DFT results

monoclinic ordered GeAs0.5P0.5 (space group Cm, #8), 2D slab, thickness of 2 layers by DFT (LDA) (remark: doubtful) => ionization potential (IP) 5.09 eV
Sn2GeSe6 (space group P-31m), sheet, 2 layers by DFT (r2SCAN) => ionization potential (IP) 6.11 eV
trigonal ScCu2GaO4(11-20) slab (space group P-3m1, #164), 7.7 Å thick layer by DFT (r2SCAN) => ionization potential (IP) 4.32 eV
rhombohedral ordered In0.5Ga0.5Se (space group R3m, #160), 2D slab, thickness of 3 layers by PBEsol+D3(BJ) (remark: doubtful) => ionization potential (IP) 5.65 eV
monoclinic YTaO4(010) slab (space group P2_1/c, #14), 4.9 Å thick layer by RPBE => ionization potential (IP) 7.48 eV
rhombohedral SnGeSeTe(11-20) slab (space group R3m, #160), 6.3 Å thick layer by DFT (PBEsol) => ionization potential (IP) 4.56 eV
hexagonal LiZnSb(11-20) slab (space group P6_3mc, #186), 8.7 Å thick layer by HSE06@PBE => ionization potential (IP) 4.22 eV
monoclinic Al6P3As2Sb(100) slab (space group C2, #5), 18.0 Å thick layer by DFT (PBE) => ionization potential (IP) 5.25 eV
monoclinic GeSiN2O(100) slab (space group P2_1, #4), 4.8 Å thick layer by DFT (PBE) => ionization potential (IP) 6.87 eV
2H-WTe2, 2D slab, 1 layer thick by HSE06@PBE => ionization potential (IP) 4.83 eV
Pb2SnS2Se (space group P3m1), (11-20) surface, 6.4 Å film by DFT (LDA) => ionization potential (IP) 4.71 eV
monoclinic MoSTe (space group Cm, #8), 2D slab, 1 layer thick by rVV10 (remark: doubtful) => ionization potential (IP) 5.57 eV
GeTe, thin film exposing the (11-20) face, thickness ≈ 13 Å, Pb substituted for the outermost Ge by PBE0@PBE => ionization potential (IP) 4.75 eV
tetragonal Li3Cl2I(100) slab (space group I4/mmm, #139), 11.6 Å thick layer by DFT (PBEsol) => ionization potential (IP) 5.12 eV
trigonal Na3Cl2I(10-10) slab (space group P-3m1, #164), 11.0 Å thick layer by hybrid DFT (HSE06) => ionization potential (IP) 6.44 eV
orthorhombic ZnCl2(100) slab, 9.6 Å thick layer by DFT (PBEsol) => ionization potential (IP) 7.12 eV
HfZrS4 (space group P2/m), sheet, 2 layers by HSEsol => ionization potential (IP) 6.93 eV
rocksalt LiCl(001) slab, 7.6 Å thick layer by DFT (LDA) => ionization potential (IP) 7.17 eV
AlN, (110) film, about 11 Å thick, with Ga for the outermost Al by DFT (r2SCAN) => ionization potential (IP) 6.19 eV
Si2Ge2H, 2D slab, Br substituted for the outermost H atoms by HSE06@PBE => ionization potential (IP) 5.50 eV
LiNbO3-type MgSiO3(11-20) slab, 9.8 Å thick layer by hybrid DFT (HSE06) => ionization potential (IP) 7.73 eV
orthorhombic Sn3Se2Te(100) slab (space group Immm, #71), 8.7 Å thick layer by DFT (PBEsol) => ionization potential (IP) 4.31 eV
trigonal In3PAs2(11-20) slab (space group P3m1, #156), 8.6 Å thick layer by AM05 => ionization potential (IP) 4.93 eV
trigonal InGaSSe (space group P-3m1, #164), 2D slab, thickness of 2 layers by PBE+D3(BJ) => ionization potential (IP) 5.84 eV